Computed values

r2SCAN+U gives CoPO<sub>4</sub> (cobalt(III) phosphate) (space group Pna2<sub>1</sub>, No. 33) a shear modulus of 9.2 GPa, a Young's modulus (Y) of 17.3 GPa, a Poisson coefficient of -0.05, a mass per unit volume of 2.62 g cm⁻³, a hydrostatic bulk modulus of 4.7 GPa and a universal elastic anisotropy (A<sub>U</sub>) of 1.4.

r²SCAN gives Mn<sub>2</sub>Pd<sub>4</sub>GaSn (space group R-3m, No. 166) a shear modulus of 40.2 GPa, a Young's modulus (Y) of 110 GPa, a Poisson coefficient of 0.37, a mass per unit volume of 9.70 g cm⁻³, a hydrostatic bulk modulus of 144 GPa and a universal elastic anisotropy (A<sub>U</sub>) of 3.4.

r²SCAN gives Ti5Ru4In (space group P4/mmm) a shear modulus of 91.7 GPa, a Young's modulus (Y) of 235 GPa, a Poisson coefficient of 0.28, a mass per unit volume of 8.23 g cm⁻³, a hydrostatic bulk modulus of 174 GPa and a universal elastic anisotropy (A<sub>U</sub>) of 0.62.

r²SCAN predicts that Ca2ZrPt7P3 (space group I-4m2) has a shear modulus of 55.4 GPa, a Young's modulus (Y) of 149 GPa, a Poisson coefficient of 0.35, a mass per unit volume of 12.1 g cm⁻³, a hydrostatic bulk modulus of 162 GPa and a universal elastic anisotropy (A<sub>U</sub>) of 0.03.